AlMg2Y3 in P-3m1 was studied in GGA-PBEsol, where its average DOS within approximately ±0.2 eV of the Fermi level equals 0.988 states/eV per atom, its Voigt–Reuss–Hill shear modulus equals 30.75 GPa, its E_Hill equals 77.04 GPa, its elastic stiffness c11 equals 110.7 GPa, its elastic stiffness c12 equals 30.23 GPa and its elastic stiffness c13 equals 16.05 GPa. Within HSE, TiNbSe4 in C2/m is found to have a calculated band gap of 0.00 eV. Within rev-vdW-DF2, ordered GaTe0.25S0.75 in C2/m (ordered P1 structure with 44% unlike-atom pairs) is found to have an energy relative to the ordered Cm structure of -12.59 meV atom⁻¹. Within GGA-PBEsol, Co2Fe3Mn in Pm is found to have a net spin moment of 2.11 μB per atom. Within r²SCAN, F6NaTa in P42/mcm is found to have a cell volume per atom of 13.7 Å3/atom. ScTe4 in P4/mcc was studied in GGA-PBEsol (remark: doubtful), where its average DOS within approximately ±0.2 eV of the Fermi level equals 0.345 states/eV per atom. Hf3Ti3Ru4Ir2 in P4/mmm was studied in GGA-PBEsol, where its lowest ω_opt(Γ) (< 0 if imaginary) equals 69.37 cm^-1. Within vdW-DF, AlBa6BiSb in P-6 is found to have a calculated band gap of 0.00 eV.